First-principles data

Formula & Space group & Case & Method & Remark & Result \\
\hline
La3N2S & P-3m1 & (11-20) surface, 5.7 Å film & GGA-PBEsol & - & WF 2.13 eV \\
Li1 Rb1 Te1 & P4/nmm & neutral tellurium vacancy ($\mathrm{V_{Te}}$), 48-atom cell, from the pure elements & AM05 & doubtful: it includes the strain energy of another functional's geometry & E$_{f}$ 3.90 eV \\
Ca8 Sb5 Te1 & I-4 & tin on the antimony site ($\mathrm{Sn_{Sb}}$) (site 1 of 2), 1 in 10 & PET-OMat-S (machine-learned potential) & - & substitution energy E$_{sub}$ 1.29 eV \\
Ag1 Cd1 Li1 Se4 Si1 & I-4 & - & PET-OMAD-S+D3(BJ) (machine-learned potential) & - & volume per atom 23.1 A^3/atom \\